Simulation summary

Compound & Symmetry & Case & Method & Remark & Metastable ε(3+/4+) − E$_{v}$ [eV] & Metastable E$_{c}$ − ε(3+/4+) [eV] \\
\hline
monoclinic HfO$_{2}$ & P2$_{1}$/c & complex of a substitutional S impurity at the O site and a substitutional Mg impurity at the Hf site & HSE06 & Mg_Hf–S_O(+4) may not be converged & 2.10 & 3.59 \\